Calculated properties

V_O near the interface of an amorphous Al2O3 layer on bixbyite In2O3(001), 1.2 Å from interface 1 in a-Al2O3, coordinated by 2 Al and 1 In
functional: hybrid DFT (HSE06)
remark: one site in one model; shallow levels aren't counted; a lower structure may be missing
stable charge across the gap of bixbyite In2O3: 2 e